Computed values

[PBE] PdPtCo2O4 [#10]: lattice parameter a = 4.957 Å, b-axis lattice constant = 2.852 Å, unit cell dimension c = 6.185 Å, mass density = 9.527 g/cm^3, mean nearest-neighbor separation = 1.936 Å, cell angle beta (conventional cell) = 105.5 °
[r2SCAN] Ge2SSe [R-3m]: lattice parameter a = 3.893 Å, unit cell dimension c = 19.05 Å, mass density = 5.106 g/cm^3, mean nearest-neighbor separation = 2.734 Å
[PBE] ordered Na0.5Li0.5MnS2 [#6], -1.5% biaxial strain in the (001) plane: lattice parameter a = 6.510 Å, b-axis lattice constant = 3.828 Å, unit cell dimension c = 6.905 Å, mass density = 2.587 g/cm^3, mean nearest-neighbor separation = 2.302 Å, shortest Li–neighbor distance in the first coordination shell = 2.316 Å
[PBEsol] PtPdTe4 [P2/m]: lattice parameter a = 5.109 Å, b-axis lattice constant = 4.041 Å, unit cell dimension c = 6.999 Å, mass density = 9.328 g/cm^3, mean nearest-neighbor separation = 2.688 Å, cell angle beta (conventional cell) = 90.23 °
[PBE+D3(BJ)] Ag2HgIn2S5 [#156]: lattice parameter a = 4.086 Å, unit cell dimension c = 35.67 Å, mass density = 5.192 g/cm^3, mean nearest-neighbor separation = 2.466 Å
[PBEsol] Ag4TeO5 [P-1], -1% biaxial strain in the (010) plane: lattice parameter a = 5.952 Å, b-axis lattice constant = 6.261 Å, unit cell dimension c = 8.353 Å, mass density = 7.735 g/cm^3, mean nearest-neighbor separation = 2.057 Å, shortest Ag–neighbor distance in the first coordination shell = 2.076 Å
[PBE] Au4MnO4 [#121]: lattice parameter a = 8.352 Å, unit cell dimension c = 4.219 Å, mass density = 10.23 g/cm^3, mean nearest-neighbor separation = 1.982 Å, shortest O–neighbor distance in the first coordination shell = 1.669 Å, d_max from O to its first coordination shell = 1.669 Å
[PBE] HgSiN2 [P3m1], at 5 GPa: lattice parameter a = 3.091 Å, unit cell dimension c = 5.919 Å, mass density = 8.703 g/cm^3, mean nearest-neighbor separation = 1.849 Å, shortest N–neighbor distance in the first coordination shell = 1.630 Å, d_max from N to its first coordination shell = 1.899 Å
[PBEsol] Cd2InSbO2 [#139], at 2.5 GPa: lattice parameter a = 4.316 Å, unit cell dimension c = 11.55 Å, mass density = 7.615 g/cm^3, mean nearest-neighbor separation = 2.357 Å, shortest Cd–neighbor distance in the first coordination shell = 2.270 Å, d_max from Cd to its first coordination shell = 2.270 Å
[PBE] Nb2CrCo9 [P63mc]: lattice parameter a = 4.691 Å, unit cell dimension c = 15.35 Å
[PBE+D3(BJ)] BiTaSe4 [#8], -1% biaxial strain in the (100) plane: lattice parameter a = 12.54 Å, b-axis lattice constant = 3.584 Å, unit cell dimension c = 6.711 Å, mass density = 7.906 g/cm^3, mean nearest-neighbor separation = 2.623 Å, shortest Se–neighbor distance in the first coordination shell = 2.507 Å
[PBEsol] Ca2Ti2MnO8 [C2/m]: lattice parameter a = 11.03 Å, b-axis lattice constant = 6.027 Å, unit cell dimension c = 4.921 Å, mass density = 3.883 g/cm^3, mean nearest-neighbor separation = 1.954 Å, cell angle beta (conventional cell) = 110.2 °